chromium monosulfide (CrS) (space group P6₃/mmc), (0001) biaxial strain, ε∥ = +2.4%, ε⊥ = 0 / DFT-LDA / elastic strain energy: 5.309 meV/atom / ⟨σ∥⟩ (tension positive): 3.258 GPa
kotulskite (PdTe) (space group P63/mmc) / optB88-vdW / bulk modulus B: 92 GPa
Al₃GaP₃As (space group R3m), in the GaAl₃P₃Sb lattice / GGA-PBEsol (remark: doubtful) / electron effective mass: 0.33 mₑ
Na₂CsSbSe₄ (space group I4̄2m) / HSE / computed Eg: 2.7 eV